Computed values

compound; case; functional; remark; change in electron Schottky barrier height on polarization reversal (P away from minus toward the electrode) [eV]
ferroelectric Pca2_1 Hf0.5Zr0.5O2(001) film sandwiched between Mo(110) electrodes under short-circuit conditions; 8 cation planes thick, ordered alloy, bcc Mo strained to fit the film, abrupt single-domain model, polarization counted from cubic fluorite, with Ti in place of all the outermost cations at its top interface, at the top electrode; PBEsol with a finer k-mesh on r²SCAN+rVV10 geometries; "the same calculation in r2SCAN+rVV10 missed its lab check; includes any change in the interface's bonding"; -0.90
ferroelectric Pca2_1 Hf0.5Zr0.5O2(001) film sandwiched between N-terminated TiN(111) electrodes under short-circuit conditions; 8 cation planes thick, ordered alloy, rock-salt TiN strained to fit the film, abrupt single-domain model, polarization counted from cubic fluorite, with 1/2 H added for each outermost cation at its top interface, at the top electrode; PBEsol on r²SCAN+rVV10 geometries; "the same calculation in r2SCAN+rVV10 missed its lab check; an electrode reconstructed; includes any change in the interface's bonding"; -1.80
metal-ferroelectric-metal stack of (111)-oriented Pca2_1 Hf0.5Zr0.5O2 and Rh(111) electrodes at zero bias; 6 cation planes thick, ordered alloy, fcc Rh strained to fit the film, abrupt single-domain model, polarization counted from cubic fluorite, with 1/2 O removed and 1/2 F added for each outermost cation at its top interface, at the bottom electrode; LDA on r²SCAN+rVV10 geometries; "the same calculation in r2SCAN+rVV10 missed its lab check; includes any change in the interface's bonding"; -0.12